DFT results

1. Ca3La2Si4 (calcium lanthanum silicide) in P21/c: r2SCAN average Ca Bader charge 1.33 e, average La Bader charge 1.42 e, average Si Bader charge -1.71 e